Simulation summary

| Compound | Space group | Case | Method | Remark | A_iso(⁷⁷Se) [MHz] | Axial part b of the ⁷⁷Se hyperfine interaction (A∥ = a_iso + 2b) [MHz] |
|---|---|---|---|---|---|---|
| diamond cubic Si | Fd-3m | Se on Si's site next to interstitial F, charge 0, spin 1/2, about Cs symmetry, nucleus: Se with 3 Si at 2.41 to 2.42 Å and 1 F at 2.50 Å, part of the defect, 2.42 Å from the atom with the most spin | r2SCAN on HSE06 geometries | probably depends on the cell's size; sensitive to the k-mesh; the isotropic part lacks core polarization; in a test radical the isotropic part was over 25% off the all-electron value | 513 | 22.9 |